Computed values

DFT (r2SCAN) predicts that monoclinic CaPt3O6 (space group #12) has a lattice thermal conductivity along the most conductive direction at 300 K (BTE, r2SCAN) of 27.61 W/mK and a lattice heat conductivity over linear thermal expansivity (λ_lat/α) at 300 K with the r2SCAN functional of 2.94 MW/m.